First-principles data

* CsVCl$_{3}$ (No. 194): r²SCAN+U+rVV10 electrons per atom (filled shells, Cs 5p) 6.0, band centre from the valence band top (filled shells, Cs 5p) -7.95 eV, electrons per atom (filled shells, V 3d) 3.7, band centre from the valence band top (filled shells, V 3d) -0.99 eV, electrons per atom (filled shells, Cl 3p) 5.6, band centre from the valence band top (filled shells, Cl 3p) -3.55 eV
* C$_{15}$H$_{10}$CsNO$_{4}$ (No. 4): r²SCAN+rVV10 electrons per atom (filled shells, Cs 5p) 6.0, band centre from the valence band top (filled shells, Cs 5p) -6.53 eV, electrons per atom (filled shells, C 2p) 2.7, band centre from the valence band top (filled shells, C 2p) -5.13 eV, electrons per atom (filled shells, O 2p) 4.7, band centre from the valence band top (filled shells, O 2p) -2.82 eV
* C19H16FeOS (P1): r²SCAN+rVV10 electrons per atom (filled shells, Fe 3d) 6.7, band centre from the valence band top (filled shells, Fe 3d) -0.62 eV, electrons per atom (filled shells, H 1s) 0.7, band centre from the valence band top (filled shells, H 1s) -6.89 eV, electrons per atom (filled shells, C 2p) 2.8, band centre from the valence band top (filled shells, C 2p) -5.51 eV
* ScAu$_{2}$Zn$_{2}$Ga$_{2}$ (No. 166): r²SCAN electrons per atom (filled shells, Ga 4s) 1.4, band centre from the Fermi level (filled shells, Ga 4s) -6.86 eV, electrons per atom (filled shells, Ga 4p) 2.7, band centre from the Fermi level (filled shells, Ga 4p) -3.51 eV